DFT results

DFT-PBE run on SiC (P63/mmc), (10-10) facet, 12.4 Å slab (remark: doubtful: it includes the strain energy of another functional's geometry) finished: γ_surf = 3.01 J/m^2 [experiment: SiC (phase not stated): mean surface energy = 2.8 J/m² (ceramic)]
DFT-PBEsol run on MgO (F-43m), (110) facet, 9.8 Å slab (remark: doubtful: it includes the strain energy of another functional's geometry) finished: γ_surf = 1.38 J/m^2 [experiment: MgO (Fm-3m): surface energy = 1.2 J/m² (298 K)]